Computed values

Calculations on the gas-phase oxidative-addition pathway from CuI + SiH2Cl2 to Cu(SiH2Cl)ClI with r²SCAN-D4//ωB97X-D3(BJ) (remark: the same calculation in ωB97M-V missed its lab check on activation energies) yield a ΔH‡(298 K) relative to separated reactants on the triplet surface of 129.7 kJ/mol.